{"formula": "monoclinic digallium pentatelluride", "sg": "P21/c", "xc": "r2SCAN+rVV10", "lattice thermal conductivity in its best direction at 300 K by the Boltzmann equation in r2SCAN [W/(m K)]": 2.94}
{"formula": "tetragonal BO4V", "sg": "I-4", "xc": "r2SCAN", "volume [Å³ per atom]": 14.0}
{"formula": "theta-aluminium fluoride", "xc": "r2SCAN", "free path beyond which half of the heat is carried at 300 K by the Boltzmann equation in r2SCAN [nm]": 7.3, "share of the heat-carrying phonons' scattering that is by four-phonon collisions at 300 K by the Boltzmann equation in r2SCAN [%]": 11.5}
{"formula": "hexagonal O8Pa3", "sg": "P-62m", "xc": "r2SCAN", "volume [Å³ per atom]": 15.8}
{"formula": "hexagonal CuGePa", "sg": "P63/mmc", "xc": "r2SCAN", "volume [Å³ per atom]": 18.9}
{"formula": "Li2PtGe3", "sg": "P63/mmc", "case": "spin-orbit: if heavy", "xc": "Eliashberg theory (on r2SCAN's linear response, with PBEsol's spin-orbit correction)", "superconducting temperature by isotropic Eliashberg theory [K]": 0.3, "superconducting temperature by anisotropic Eliashberg theory in r2SCAN, with any correction for spin-orbit coupling [K]": 0.3, "electron-phonon coupling λ": 0.43, "logarithmic mean energy of the phonons that couple in r2SCAN, with any correction for spin-orbit coupling [meV]": 10.5, "Sommerfeld coefficient γ in r2SCAN, with any correction for spin-orbit coupling [mJ/(mol K²)]": 3.27, "London penetration depth without defects in r2SCAN, with any correction for spin-orbit coupling [nm]": 77}
{"formula": "tetragonal MgO4Ti2", "sg": "P41", "xc": "r2SCAN+U", "bulk modulus [GPa]": 162}
{"formula": "tetragonal AlMnSi", "sg": "I4mm", "xc": "r2SCAN+rVV10", "net magnetic moment [μB per atom]": 0.00}
{"formula": "Nb9AuIn", "sg": "I4mm", "xc": "r2SCAN", "shear modulus [GPa]": 34, "Young's modulus [GPa]": 97}
{"formula": "CoMoTe4", "sg": "R3m", "case": "spin-orbit: if heavy", "xc": "Eliashberg theory (on r2SCAN's linear response, with PBEsol's spin-orbit correction)", "coherence length without defects in r2SCAN, with any correction for spin-orbit coupling [nm]": 82, "product of λ and the phonons' mean square energy in r2SCAN, with any correction for spin-orbit coupling [meV²]": 140}
{"formula": "Mn2FeAg2", "sg": "P4/nmm", "xc": "r2SCAN", "formation energy [eV per atom]": 0.07}
{"formula": "orthorhombic AsBO3", "sg": "Pna21", "xc": "r2SCAN", "volume [Å³ per atom]": 16.9}
{"formula": "monoclinic CaN2O2Y3", "sg": "C2/m", "case": "(001) surface plane", "xc": "r2SCAN", "surface energy [J/m²]": 1.15}
{"formula": "orthorhombic Ga2InP3", "sg": "Cmc21", "case": "temperature: 300", "xc": "r2SCAN+rVV10", "lattice thermal conductivity in its best direction at 300 K by the Boltzmann equation in r2SCAN [W/(m K)]": 47.71, "mean lattice thermal conductivity with one isotope of each element at 300 K by the Boltzmann equation in r2SCAN [W/(m K)]": 48.18, "share of the heat-carrying phonons' scattering that is by four-phonon collisions at 300 K by the Boltzmann equation in r2SCAN [%]": 17.5, "free path beyond which half of the heat is carried at 300 K by the Boltzmann equation in r2SCAN [nm]": 655.2, "lattice thermal conductivity along a at 300 K by the Boltzmann equation in r2SCAN [W/(m K)]": 46.79, "lattice thermal conductivity along b at 300 K by the Boltzmann equation in r2SCAN [W/(m K)]": 47.71}
{"formula": "Al3SiBC2", "sg": "R3m", "xc": "HSEsol", "net magnetic moment [μB per atom]": 0.00}
{"formula": "tetragonal AlO6SbTi", "sg": "P42nm", "case": "(100) surface plane", "xc": "r2SCAN+U", "surface energy [J/m²]": 1.32}
{"formula": "trigonal Au3Rb3Zn4", "sg": "P-3m1", "case": "(01-13) surface plane", "xc": "LDA", "surface energy [J/m²]": 0.52}
{"formula": "orthorhombic AgBaH2InP2Sr", "sg": "Pmna", "xc": "HSE06", "calculated band gap [eV]": 1.75}
{"formula": "tetragonal AlMg2N4Sb", "sg": "I-4", "xc": "r2SCAN", "formation energy [eV per atom]": -0.80}
{"formula": "cubic Al2Ga2Mn", "sg": "Pn-3m", "case": "double counting: fixed, bands: r2scan, kelvin: 600", "xc": "r2SCAN+DMFT at 600 K with a fixed double counting", "resistivity's change with a tenth of the assumed scattering rate [%]": 71}
{"formula": "V3BN", "sg": "P-3m1", "xc": "r2SCAN", "volume [Å³ per atom]": 10.1}
{"formula": "rhombohedral DySb2Sc", "sg": "R-3m", "xc": "r2SCAN", "remark": "4f levels left out", "calculated band gap [eV]": 0.00}
{"formula": "monoclinic BiGaO3", "sg": "Cm", "xc": "r2SCAN", "formation energy [eV per atom]": -1.67}
{"formula": "rhombohedral Ba2O6PbSb", "sg": "R-3", "xc": "r2SCAN, for the best-conducting or the mean polarisation", "photon energy at which transitions between bands give an ε2 of 1 for the best-conducting or the mean polarisation [eV]": 2.71, "energy of the lowest plasmon for the best-conducting or the mean polarisation [eV]": 1.25}
{"formula": "La2RuOs3", "sg": "R-3m", "xc": "Meep, on r2SCAN+rVV10", "wire-grid extinction ratio at 248 nm [dB]": 29.0, "wire-grid transmittance at 248 nm [%]": 50}
{"formula": "monoclinic SeSi2Te5Tl4", "sg": "P21", "case": "temperature: 600, bands: hse06, carriers: electrons, doping: 19", "xc": "AMSET without the carriers' screening of phonons (r2SCAN's bands fitted to HSE06's, with spin-orbit coupling)", "Seebeck coefficient with 10¹⁹ electrons per cm³ at 600 K by AMSET [μV/K]": -396, "peak power factor with electrons at 600 K by AMSET [μW/(cm K²)]": 6.6, "peak power factor with electrons at 600 K by AMSET along the best axis [μW/(cm K²)]": 10.8, "ratio of the best axis's peak power factor with electrons at 600 K by AMSET to the worst axis's at that doping": 2.5, "peak figure of merit with electrons at 600 K for an assumed lattice": 0.35}
{"formula": "Hf2OS3", "sg": "P21/m", "xc": "TASK", "calculated excess of the least direct gap over the band gap in TASK [eV]": 0.05}
{"formula": "orthorhombic O4RuTi", "sg": "Cmmm", "case": "transition: Néel", "xc": "r2SCAN linear response", "mean-field Néel temperature by linear response [K]": 373, "Curie-Weiss temperature by linear response [K]": -438, "magnon bandwidth by linear response [meV]": 124, "magnon speed by linear response [km/s]": 57.4}
{"formula": "monoclinic Al3Fe3Mn2", "sg": "C2/m", "xc": "phonons alone in PBEsol, with the spins held in order, at 300 K", "phonon-limited resistivity at 300 K [μΩ cm]": 35.11, "phonon-limited mean free path of electrons at 300 K [nm]": 5.4}
{"formula": "rhombohedral Cr12Cs5Ni8O48Tl3", "sg": "R3", "xc": "r2SCAN+U", "formation energy [eV per atom]": -1.69}
{"formula": "Fe9AsTe7", "sg": "P4mm", "xc": "r2SCAN", "bulk modulus [GPa]": 23}
{"formula": "LiBO2", "sg": "P21/c", "case": "(001) surface", "xc": "r2SCAN", "ionization potential [eV]": 6.62}